- amorphous InGaZnO4, Zn atom (with a share of the trapped electrons; neighbours O at 1.97 and 2.07 Å; H at 2.02 Å; nearest metal In at 2.75 Å; 1.91 Å from the defect) at an O vacancy holding one H (charge -1; as H on metal; the missing O was bonded to 1 Ga and 2 Zn; nearest metals Ga at 1.7 Å, Zn at 1.9 Å, Zn at 2.1 Å, Ga at 3.2 Å and Ga at 3.6 Å): LAK ΔSCF on r2SCAN geometries (remark: not checked against measurements; a learned potential made the glass; it may ionize in a larger cell; metals trap two of the electrons, and in HSE06 such forms are almost never as stable as charge +1; without the cell's charged background, about 0.2 eV higher per unit of positive charge) E_B(Zn 2p) − ⟨E_B(Zn 2p, defect-free film)⟩ 0.13 eV